Calculated properties

Crystal  Functional  Hirshfeld charge on the Ti in the product [e]  Hirshfeld charge on the Si in the product [e]
the gas-phase insertion Ti(CH3)Cl3 + SiCl2 → Ti(SiCl3)(CH3)Cl2  ωB97X-D3(BJ)  0.40  0.21